Simulation summary

Within r2SCAN+rVV10, Lu-doped wurtzite AlN with Lu on 8.33% of cation sites ((0001) film at -1% biaxial strain, one quasi-random Al44Lu4N48 cell) is found to have an ECN(Al) of 4.0, a mean bond length of aluminum atoms of 1.888 Å, an ECN(Lu) of 4.0, a mean bond length of lutetium atoms of 2.125 Å, an ECN(N) of 3.9 and a mean bond length of nitrogen atoms of 1.896 Å.